1. ZnMgCl$_{4}$ (P$\bar{4}$m2, No. 115), uniaxially strained by +2% along [110]: LAK mean electron effective mass 0.44 m_e